First-principles data

cyclo[C(CH2CH3)(SiH3)CHCHCHCH](a) → cyclo[C(CH2CH3)(SiH2)CHCHCHCH](a) + H(a) step on a NiSi2(111) slab with Si termination | RPBE//rev-vdW-DF2 (remark: the reactant is unbound in this method, so this means little) | activation barrier from the adsorbed reactant: 0.71 eV
CH3OH(ads) → CH3O(ads) + H(ads) on Mo(110) at a CH2CHCH2 precoverage of 2.7 nm⁻², cell cross-section 1.12 nm^2 | r2SCAN+rVV10//rev-vdW-DF2 (remark: the same calculation in rev-vdW-DF2 missed its lab check on clean surfaces' barriers) | activation barrier from the adsorbed reactant: 0.29 eV | reverse activation barrier from the separately adsorbed products: 2.01 eV | energy of the transition state less that on the clean surface, both relative to the gas: 0.25 eV
cyclo[C(C(CH3)2)CHCHC(CH3)(O)CHCH](ads) → cyclo[C(C(CH2)(CH3))CHCHC(CH3)(O)CHCH](ads) + H(ads) on Ru(10-11) | r2SCAN+rVV10//rev-vdW-DF2 (remark: the same calculation in rev-vdW-DF2 missed its lab check) | activation barrier from the adsorbed reactant: 0.42 eV
loss of one I atom from adsorbed Al(CH3)ClI to the surface, forming Al(CH3)Cl* and I*, on Al-terminated Al3Ta(110) | r2SCAN+rVV10//rev-vdW-DF2 (remark: the same calculation in rev-vdW-DF2 missed its lab check) | activation barrier from the adsorbed reactant: 0.40 eV | energy of the transition state relative to the gas-phase reactant: -1.83 eV
elementary step COOH* + * → COH* + O* on Ni(111) | RPBE//rev-vdW-DF2 | activation barrier from the adsorbed reactant: 1.37 eV
AlBrCl3* → AlCl3* + Br* on Al/Sc-terminated Al3Sc(111) | optB88-vdW//rev-vdW-DF2 (remark: the same calculation in rev-vdW-DF2 missed its lab check) | activation barrier from the adsorbed reactant: 0.24 eV
reaction Al(C2H5)2(acac)* → Al(C2H5)(acac)* + C2H5* on Al-terminated θ-CuAl2(001), acac: acetylacetonate | r2SCAN+rVV10//rev-vdW-DF2 (remark: the same calculation in rev-vdW-DF2 missed its lab check) | activation barrier from the adsorbed reactant: 0.45 eV | energy of the transition state relative to the gas-phase reactant: -1.59 eV
reaction SiF3CH3* → CH3* + SiF3* on Ni-terminated δ-Ni2Si(100) (axes b < a < c) | RPBE//rev-vdW-DF2 (remark: the reactant is unbound in this method, so this means little) | activation barrier from the adsorbed reactant: 1.00 eV
H atom transfer from adsorbed CHOH to the Si-terminated (112) surface of tetragonal WSi2, leaving COH* | optB88-vdW//rev-vdW-DF2 (remark: the same calculation in rev-vdW-DF2 missed its lab check; the surface itself rearranges) | activation barrier from the adsorbed reactant: 1.13 eV
reaction AlH2(acac)* → AlH(acac)* + H* on Al/Ni-terminated NiAl(110), acac: acetylacetonate | optB88-vdW//rev-vdW-DF2 (remark: the same calculation in rev-vdW-DF2 missed its lab check) | activation barrier from the adsorbed reactant: 0.04 eV | energy of the transition state relative to the gas-phase reactant: -1.80 eV
loss of one O atom from adsorbed MoO2Cl2 to the surface, forming MoOCl2* and O*, on Si-terminated Mo5Si3(110) | RPBE//rev-vdW-DF2 (remark: the saddle has no imaginary mode on a rigid slab; the barrier may be too low, as DFT didn't follow the whole path; it probably has a faster way to split) | activation barrier from the adsorbed reactant: 0.02 eV | energy of the transition state relative to the gas-phase reactant: -0.68 eV
decomposition of SiH3* to SiH2* and H* on the Sc/Si-terminated (010) surface of ScSi indexed with c < a < b | rev-vdW-DF2 (remark: this method missed its lab check) | activation barrier from the adsorbed reactant: 0.23 eV
surface reaction CH3CH2OH_ads → CH2CH2OH_ads + H_ads on Ir(111) with 11.6 × 10¹⁴ cm⁻² of preadsorbed F, cell cross-section 1.03 nm^2 | optB88-vdW//rev-vdW-DF2 (remark: the same calculation in rev-vdW-DF2 missed its lab check on clean surfaces' barriers) | activation barrier from the adsorbed reactant: 0.61 eV | reverse activation barrier from the separately adsorbed products: 0.65 eV | energy of the transition state less that on the clean surface, both relative to the gas: -1.56 eV
the reaction SiHI2* → SiI2* + H* on Si-terminated Mo3Si(110) | optB88-vdW//rev-vdW-DF2 (remark: the same calculation in rev-vdW-DF2 missed its lab check) | activation barrier from the adsorbed reactant: 0.69 eV
dissociation step *Rh(CH2CHCH)(CO)2 → *Rh(CO)2 + *CH2CHCH on the (111) facet of Rh | rev-vdW-DF2 (remark: this method missed its lab check; DFT didn't follow the whole path) | activation barrier from the adsorbed reactant: 0.64 eV
the reaction HI* → H* + I* on Ni/Si-terminated NiSi(111) | rev-vdW-DF2 (remark: this method missed its lab check; the saddle is mainly another motion than the bond's breaking) | activation barrier from the adsorbed reactant: 0.06 eV | energy of the transition state relative to the gas-phase reactant: -0.34 eV